Simulation summary

## bare Ru(0001) surface, reaction [C5H8N]* + Ru(EtCp)2 → EtCp* + [C5H8N]Ru(EtCp)* (Ru(EtCp)2 = bis(ethylcyclopentadienyl)ruthenium) at a full inhibitor layer of pentanenitrile (bound by BuCN → C5H8N* + ½ H2; 2.5 per nm²), in-plane cell area 1.57 nm², pressure of the gas 10 Pa
transition-state theory on r2SCAN+rVV10 results
remark: not checked against measurements; from a constrained structure, not a true saddle; the final products' energy is unknown; with estimated vibrations
log10 of the net rate per site in s⁻¹, ignoring competing reactions (150 °C): -40.4
log10 of the net rate per site in s⁻¹, ignoring competing reactions (250 °C): -33.0
log10 of the net rate per site in s⁻¹, ignoring competing reactions (350 °C): -27.9

## a free-standing (11-20) film of 10 cation layers cut from wurtzite (P63mc) AlN, with 1 HCl taken up on each face per 27 Å² cell
r2SCAN+rVV10 results
remark: the same calculation in HSE06 missed its lab check; sensitive to the arrangement of H; the k-mesh can miss a band edge
ionisation energy (from the bulk band edge, mean of both faces): 7.70 eV

## Cl in place of O in the a-HfO2 stack between TiN(001) electrodes, with an added 5.2 O/nm², in a-HfO2, 9.6 Å from the outermost atomic plane of the electrode at interface 1, coordinated by 4 Hf, 8.6×10¹³ cm⁻²
r2SCAN meta-GGA results
remark: one site in one model
charge state at the electrode's Fermi level: 1 e
number of Bader electrons that the electrode gains from the defect: 0.34
Bader charge of the Cl atom: -0.70 e
length of the Cl atom's shortest bond, to Hf: 2.47 Å

## H/Si(001)-(2×1) (fully covered apart from the reacting sites), band of the antisymmetric deformation of CH3 bonded to Ge (2 modes per cell) at the reacting site after the step SiH3CH3(g) → SiH3* + CH3* (at the two atoms of one dimer (bare Ge and bare Ge)), slab model with a cell area of 2.4 nm²
DFT (PBEsol) results
remark: not checked against measurements; the product may have lower forms; rough, from few k-points
infrared intensity (per cell, summed over both in-plane directions): 0.9 km/mol

## β-silicon nitride, C_N–C_Si complex, charge +1, C1 symmetry, local vibrational mode: the 4th highest of 4, in a phonon gap
r2SCAN meta-GGA results
remark: the structure may be metastable in r2SCAN; may lie within the host's longitudinal optical band
share of the mode's kinetic energy (on the defect's C nearest to N): 0.39
share of the mode's kinetic energy (on an N 1.54 Å from the defect's C, the higher in share of 2 such): 0.09
share of the mode's kinetic energy (on an N 1.54 Å from the defect's C, the lower in share of 2 such): 0.08
share of the mode's kinetic energy (on an N 1.84 Å from the defect's C): 0.06
share of the mode's kinetic energy (on an N 1.49 Å from the defect's C): 0.05
share of the mode's kinetic energy (on the defect's C nearest to C): 0.03

## gaseous FeOF⁻, quintet, anion of: fluorooxoiron
ωB97X-D3(BJ) results
Hirshfeld charge on the Fe atom: 0.13 e
Hirshfeld charge on the O atom: -0.68 e
Hirshfeld charge on the F atom: -0.45 e
Hirshfeld spin population on the Fe atom: 3.61
Hirshfeld spin population on the O atom: 0.31
Hirshfeld spin population on the F atom: 0.08

## cubic Mo (molybdenum) (No. 229), randomly placed interstitial C atoms, concentration of 12.0 per 100 host sites
DFT (PBEsol) results
shortest distance from C to the nearest C: 2.76 Å
shortest distance from C to the nearest Mo: 1.94 Å
shortest distance from Mo to the nearest Mo: 2.48 Å

## amorphous MoO3 with 4.1 OH per nm² (a model of molybdenum's native oxide), reaction O-H* + Ru(dmpd)2 → O-Ru(dmpd)* + Hdmpd (Ru(dmpd)2 = bis(2,4-dimethylpentadienyl)ruthenium), 1.46 nm² cell
optB88-vdW//r2SCAN+rVV10 results
remark: not checked against measurements; one patch of a glass that a learned potential made
reaction energy (from the separated reactants to the separated products): -0.47 eV

## centrosymmetric orthorhombic (Pbcn) Hf0.5Zr0.5O2 with Bi dopants on 12.5% of the metal sites and dopant-compensating vacancies on 3.12% of the O sites, unstressed, disorder represented by a single Hf14Zr14Bi4O62 quasirandom cell
r2SCAN+rVV10 results
remark: not checked against measurements
energy relative to the polar Pca21 phase: 54.4 meV per formula unit

## Ir(acac)3 adsorbed on Al/Ir-terminated IrAl(110), acac: acetylacetonate
detailed balance with unit sticking on optB88-vdW//rev-vdW-DF2 results
remark: the same calculation in rev-vdW-DF2 missed its lab check on binding energies
log10 of the desorption rate constant in s⁻¹ (200 °C): 6.4
log10 of the desorption rate constant in s⁻¹ (300 °C): 9.0
log10 of the desorption rate constant in s⁻¹ (400 °C): 10.9

## orthorhombic K6ZnBi5 (No. 59), r²SCAN meta-GGA geometry, axes labelled b, c, a from longest to shortest
PBEsol + Boltzmann transport with a constant relaxation time results
remark: the same calculation in r2SCAN missed its lab check on Hall coefficients for a constant mean free path; without dispersion, so weakly bound layers or chains may lie too far apart; its Fermi surface is small, so slight doping could change this greatly; the mean Hall coefficient's sign depends on the scattering that is assumed; so anisotropic that a polycrystal's value can lie far from the mean; numerically unsure, as it hardly conducts in one direction
ordinary weak-field Hall coefficient at 295 K (negative if electron-like) (field along a): -834 ×10⁻¹⁰ m³/C
ordinary weak-field Hall coefficient at 295 K (negative if electron-like) (field along b): -35.3 ×10⁻¹⁰ m³/C
ordinary weak-field Hall coefficient at 295 K (negative if electron-like) (field along c): -16.3 ×10⁻¹⁰ m³/C
ordinary weak-field Hall coefficient at 295 K (negative if electron-like) (averaged over directions): -295 ×10⁻¹⁰ m³/C

## fluorite-type nickel disilicide, Mo_Ni
r2SCAN meta-GGA results
remark: not checked against measurements
isotropic principal value of the elastic dipole (positive if it expands the crystal): 7.9 eV